Computed values

Calculations on the reaction Zn-O + H2 → Zn-H + H-O of one molecule with one Zn-O bond in Zn2SiO4 with an amorphous structure (one representative 1.94 Å bond, the attacked zinc having 4 O neighbours and the leaving O having 1 Si and 2 Zn neighbours at 101° and 134° from the bond, at the transition state) with r2SCAN+rVV10 (remark: a learned potential made the glass; other bonds change too; reducing the cations instead may be far more favourable) yield a Bader charge on Zn at the site of attack of 1.25 e, a Bader charge q(O) of the leaving atom of -1.45 e, a Bader charge of the molecule-derived attacking H of -0.38 e and a q_Bader(transferred H) of 0.46 e.
Calculations on the reaction Zn-O + H2O → Zn-OH + H-O of one molecule with one Zn-O bond in ZnSnO3 with an amorphous structure (at one 1.99 Å bond picked as typical, with the attacked Zn bonded to 4 O, and the leaving O to 4 Zn at angles of 90°, 109° and 113° to the bond, with the molecule beside it, before it reacts) with r2SCAN+rVV10 (remark: a learned potential made the glass; other bonds change too) yield a Bader charge on Zn at the site of attack of 1.31 e, a Bader charge q(O) of the leaving atom of -1.25 e, a net Bader charge on the reacting molecule's O of -1.32 e and a q_Bader(transferred H) of 0.65 e.